Computed values

* niobium pentoxide (Nb2O5) (Pmmn), (010)-oriented surface, film thickness 6.4 Å: MACE-MPA-0 (machine-learned potential) surface energy 0.70 J/m²
* Cu (Fm-3m), (111) surface, 4.2 Å film: PW91 (remark: doubtful: it includes the strain energy of another functional's geometry) surface energy 1.24 J/m²; vs expt.: Cu (Fm-3m): mean surface energy 1.78 J/m²
* KAg2SbTe4 (I-42m), (100) surface, 7.3 Å film: RPBE (remark: doubtful: it includes the strain energy of another functional's geometry) surface energy 0.07 J/m²
* ordered Ge0.5Si0.5O2 (Cmmm), (100)-oriented surface, film thickness 6.1 Å: PBEsol (remark: doubtful: it includes the strain energy of another functional's geometry) surface energy 1.01 J/m²
* α-cristobalite silica, (001)-oriented surface, film thickness 8.9 Å: PET-OMat-S (machine-learned potential) surface energy 1.91 J/m²; vs expt.: SiO2 (phase not stated): mean surface energy 0.287 J/m²
* AlBN2 (Cm), (010)-oriented surface, film thickness 5.3 Å: MACE-MPA-0 (machine-learned potential) surface energy 1.50 J/m²
* nickel disilicide (NiSi2) (Fm-3m), (111)-oriented surface, film thickness 12.4 Å: PET-OMat-S (machine-learned potential) surface energy 1.11 J/m²
* CrW4 (R-3m), (0001)-oriented surface, film thickness 4.5 Å: r2SCAN+rVV10 (remark: doubtful: it includes the strain energy of another functional's geometry) surface energy 4.23 J/m²
* rock-salt NbC (Fm-3m), (001) surface, 8.9 Å film: PBE (remark: doubtful: it includes the strain energy of another functional's geometry) surface energy 1.30 J/m²; vs expt.: NbC (Fm-3m): mean surface energy 2.35 J/m²
* θ-TaN (P-6m2), (11-20) surface, 4.4 Å film: PBE surface energy 3.15 J/m²
* MgO5Zr2 (Cmcm), (001)-oriented surface, film thickness 10.4 Å: rigid-ion Morse (force field) surface energy 2.52 J/m²
* W5Mo (Cmmm), (010) surface, 9.0 Å film: PET-OMat-S (machine-learned potential) surface energy 3.11 J/m²
* K (Im-3m), (111) surface, 7.6 Å film: r²SCAN (remark: doubtful: it includes the strain energy of another functional's geometry) surface energy 0.15 J/m²; vs expt.: K (Im-3m): mean surface energy 0.12 J/m²
* titanium orthosilicate (TiSiO4) (Cmmm), (100)-oriented surface, film thickness 6.3 Å: PET-OMat-S (machine-learned potential) surface energy 0.40 J/m²
* silver chloride (AgCl) (P63mc), (10-10)-oriented surface, film thickness 10.9 Å: PBEsol surface energy 0.01 J/m²
* C40 tantalum disilicide, (0001)-oriented surface, film thickness 8.7 Å: PET-MAD-S 1.6 (machine-learned potential) surface energy 2.26 J/m²
* ordered MnSi0.5Ge0.5 (P21), (100)-oriented surface, film thickness 13.7 Å: PBEsol surface energy 1.89 J/m²
* Cs2F6FeNa (Fm-3m), (110)-oriented surface, film thickness 12.3 Å: LDA+U (remark: doubtful: it includes the strain energy of another functional's geometry) surface energy 0.57 J/m²
* Ge2Si2TaTi (C2), (100)-oriented surface, film thickness 6.4 Å: PET-MAD-S 1.6 (machine-learned potential) surface energy 1.84 J/m²
* B2CoNi (C2/m), (100)-oriented surface, film thickness 3.6 Å: PW91 (remark: doubtful: it includes the strain energy of another functional's geometry) surface energy 2.36 J/m²
* Al2NP (R3m), (11-20)-oriented surface, film thickness 7.0 Å: vdW-DF (remark: doubtful: it includes the strain energy of another functional's geometry) surface energy 0.61 J/m²
* ordered ZnSe0.5Te0.5 (P3m1), (11-20)-oriented surface, film thickness 4.1 Å: MACE-MPA-0 (machine-learned potential) surface energy 0.16 J/m²
* InGaN2 (R3m), (11-20) surface, 5.1 Å film: r²SCAN (remark: doubtful: it includes the strain energy of another functional's geometry) surface energy 1.59 J/m²
* BLaNiP (P4/nmm), (100)-oriented surface, film thickness 12.1 Å: optB86b-vdW (remark: doubtful: it includes the strain energy of another functional's geometry) surface energy 1.34 J/m²
* CN2Ta3 (Cm), (010)-oriented surface, film thickness 8.9 Å: r²SCAN surface energy 3.07 J/m²
* ordered PbS0.5Se0.5 (P4/mmm), (110)-oriented surface, film thickness 9.0 Å: MS2 (remark: doubtful: it includes the strain energy of another functional's geometry) surface energy 0.30 J/m²
* Al2As2InP (Imm2), (100)-oriented surface, film thickness 8.2 Å: PBE surface energy 0.64 J/m²
* AsP (R3m), (11-20) surface, 5.4 Å film: MACE-MPA-0+D3(BJ) (machine-learned potential) surface energy 0.82 J/m²
* strontium zinc oxide (SrZnO2) (Pnma), (001)-oriented surface, film thickness 11.3 Å: PBEsol surface energy 1.04 J/m²
* PbZnPF (P4/nmm), (100) surface, 7.9 Å film: SevenNet-l3i5 (machine-learned potential) surface energy 0.30 J/m²
* ordered In0.5Ga0.5Sb (P3m1), (11-20)-oriented surface, film thickness 9.1 Å: PET-MAD-S 1.6+D3(BJ) (machine-learned potential) surface energy 0.54 J/m²
* titanium dioxide (TiO2) (Pnma), (001)-oriented surface, film thickness 4.5 Å: Buckingham (force field) surface energy 0.74 J/m²; vs expt.: TiO2 (rutile, P42/mnm): mean surface energy 2.2 J/m² (anhydrous surface)